LAK on r2SCAN geometries gives an O atom (bonded to 3 In and 1 Zn; 3.13 Å from the defect) at an O vacancy holding one H (charge +1; as H on metal; the missing O was bonded to 2 In and 1 Ga; nearest metals Ga at 2.0 Å, In at 2.3 Å, In at 2.7 Å, Zn at 3.7 Å and Ga at 3.8 Å) in non-crystalline In–Ga–Zn oxide with [In]:[Ga]:[Zn] = 10:1:1 (remark: such values missed their lab check; a learned potential made the glass; the sign means little, as η is near 1) a ¹⁷O quadrupole coupling constant (C_Q) of 2.62 MHz.
LAK on r2SCAN geometries gives an O atom (bonded to 3 In at 2.02 to 2.32 Å) in amorphous ternary oxide containing indium and zinc in a mole ratio of 1 to 1 (non-defective cell, melt-quench realization 5) (remark: such values missed their lab check; a learned potential made the glass) a ¹⁷O quadrupole coupling constant (C_Q) of 5.51 MHz.
HSE06 on r2SCAN geometries predicts that an O atom (bonded to 3 In and 1 Ga; 2.51 Å from the defect) at an O vacancy holding one H (charge +1; as H on metal; the missing O was bonded to 2 In, 1 Ga and 1 Zn; nearest metals Ga at 1.8 Å, Zn at 2.1 Å, In at 2.2 Å, In at 2.5 Å and In at 3.4 Å) in non-crystalline In–Ga–Zn oxide with [In]:[Ga]:[Zn] = 3:2:1 (remark: such values missed their lab check; a learned potential made the glass) has a ¹⁷O quadrupole coupling constant (C_Q) of 2.85 MHz.
r2SCAN predicts that an O atom (bonded to 3 In and 1 Zn; 3.20 Å from the defect) at interstitial H (charge -1; as a hydroxyl; nearest metals In at 2.4 Å, Zn at 2.5 Å, Zn at 2.5 Å, In at 2.6 Å and Zn at 3.4 Å) in amorphous ternary oxide containing indium and zinc in a mole ratio of 1 to 2 (remark: such values missed their lab check; a learned potential made the glass; it may ionize in a larger cell; metals trap two of the electrons, and in HSE06 such forms are almost never as stable as charge +1) has a ¹⁷O quadrupole coupling constant (C_Q) of 3.13 MHz and a quadrupolar asymmetry parameter ηQ of 0.39.
LAK on r2SCAN geometries predicts that an O atom (bonded to 2 Ga and 2 Zn; 3.67 Å from the defect) at interstitial H (charge -1; as a hydroxyl; nearest metals Ga at 2.4 Å, Ga at 2.6 Å, Zn at 2.6 Å, Ga at 2.7 Å and Zn at 2.9 Å) in amorphous Ga-Zn oxide (Ga:Zn = 5:1) (remark: such values missed their lab check; a learned potential made the glass; metals trap two of the electrons; includes a lasting rearrangement of the glass) has a ¹⁷O quadrupole coupling constant (C_Q) of -3.01 MHz.
LAK on r2SCAN geometries gives an O atom (bonded to 2 Ga and 1 Zn at 1.85 to 1.90 Å) in amorphous ternary oxide containing gallium and zinc in a mole ratio of 1 to 2 (non-defective cell, melt-quench realization 4) (remark: such values missed their lab check; a learned potential made the glass) a ¹⁷O quadrupole coupling constant (C_Q) of 5.40 MHz.
r2SCAN predicts that an O atom (bonded to 2 Ga and 1 Zn; 2.70 Å from the defect) at an O vacancy holding one H (charge +1; as H on metal; the missing O was bonded to 1 In and 2 Zn; nearest metals Zn at 1.9 Å, In at 1.9 Å, Zn at 1.9 Å, Ga at 3.5 Å and Ga at 3.7 Å) in amorphous In-Ga-Zn oxide (In:Ga:Zn = 1:2:1) (remark: such values missed their lab check; a learned potential made the glass; includes a lasting rearrangement of the glass) has a ¹⁷O quadrupole coupling constant (C_Q) of 5.63 MHz and a quadrupolar asymmetry parameter ηQ of 0.45.
r2SCAN predicts that an O atom (bonded to 2 In, 1 Ga and 1 Zn; to 1 In, 1 Ga and 1 Zn without the defect; 3.76 Å from the defect) at interstitial H (charge -1; as a hydroxyl; nearest metals Ga at 2.3 Å, Zn at 2.6 Å, Ga at 2.6 Å, In at 2.8 Å and In at 2.8 Å) in non-crystalline In–Ga–Zn oxide with [In]:[Ga]:[Zn] = 2:1:3 (remark: such values missed their lab check; a learned potential made the glass; metals trap two of the electrons, and in HSE06 such forms are almost never as stable as charge +1; includes a lasting rearrangement of the glass) has a ¹⁷O quadrupole coupling constant (C_Q) of 1.23 MHz and a quadrupolar asymmetry parameter ηQ of 0.78.
LAK on r2SCAN geometries gives an O atom (bonded to 1 In and 2 Ga; to 2 Ga without the defect; 2.88 Å from the defect) at interstitial H (charge -1; as H on metal; nearest metals In at 1.8 Å, Ga at 2.5 Å, Ga at 2.7 Å, Ga at 2.9 Å and Ga at 3.0 Å) in amorphous ternary oxide containing indium and gallium in a mole ratio of 1 to 5 (remark: such values missed their lab check; a learned potential made the glass; usually not the lowest form at this charge; the sign means little, as η is near 1) a ¹⁷O quadrupole coupling constant (C_Q) of -3.93 MHz.
LAK on r2SCAN geometries gives an O atom (bonded to 1 In, 1 Ga and 2 Zn; 3.67 Å from the defect) at interstitial H (charge -1; as a hydroxyl; nearest metals Ga at 2.4 Å, Ga at 2.6 Å, Ga at 2.6 Å, Zn at 2.7 Å and Zn at 2.8 Å) in non-crystalline In–Ga–Zn oxide with [In]:[Ga]:[Zn] = 1:1:4 (remark: such values missed their lab check; a learned potential made the glass; it may ionize in a larger cell; metals trap two of the electrons, and in HSE06 such forms are almost never as stable as charge +1; includes a lasting rearrangement of the glass) a ¹⁷O quadrupole coupling constant (C_Q) of 1.70 MHz.
LAK on r2SCAN geometries predicts that an O atom (bonded to 1 In and 2 Ga at 1.86 to 2.18 Å) in amorphous In-Ga-Zn oxide (In:Ga:Zn = 1:4:1) (defect-free, quenched sample 8) (remark: such values missed their lab check; a learned potential made the glass; the sign means little, as η is near 1) has a ¹⁷O quadrupole coupling constant (C_Q) of 4.25 MHz.
r2SCAN predicts that an O atom (bonded to 4 Zn; 3.78 Å from the defect) at interstitial H (charge +1; as a hydroxyl; nearest metals Zn at 2.4 Å, Zn at 2.6 Å, Zn at 3.1 Å, Ga at 3.1 Å and Zn at 3.1 Å) in amorphous ternary oxide containing gallium and zinc in a mole ratio of 1 to 5 (remark: such values missed their lab check; a learned potential made the glass; the sign means little, as η is near 1) has a ¹⁷O quadrupole coupling constant (C_Q) of 1.52 MHz and a quadrupolar asymmetry parameter ηQ of 0.98.